DFT results

We ran GGA-PBEsol on ordered NbSe$_{0.75}$S$_{0.25}$ (P$\bar{6}$m2) and found that its softest optical mode frequency at q = 0 (negative if unstable) is 91.19 cm^-1. We ran SOGGA11-X on As3 Ga2 In1 (C222$_1$) and found that its calculated smallest direct gap is 2.347 eV.